First-principles data

At the r2SCAN+rVV10 level, sodium cadmium selenide (NaCdSe) [No. 2] shows a hole mass (at 13° from [1−1−1]) of 0.22 m_e, a hole mass (at 13° from [1−11]) of 3.2 m_e and a hole mass (at 20° from [11−1]) of 3.9 m_e.
At the r2SCAN+rVV10 level, rubidium sodium silver phosphide (RbNaAgP) [No. 11] shows a hole mass (along b) of 0.81 m_e, a hole mass (at 5° from a) of 1.4 m_e and a hole mass (at 5° from the normal to the ab plane) of 5.2 m_e.
According to r2SCAN+rVV10, RbNaZnBr4 [P21/m] has a hole mass (along b) of 0.54 m_e, a hole mass (at 8° from the normal to the bc plane) of 11 m_e and a hole mass (at 8° from c) of 26 m_e.
According to r2SCAN+U, strontium tin vanadium oxide (SrSnVO5) [No. 15] has a hole mass (at 19° from a) of 4.2 m_e, a hole mass (at 19° from the normal to the ab plane) of 9.3 m_e and a hole mass (along b) of 12 m_e.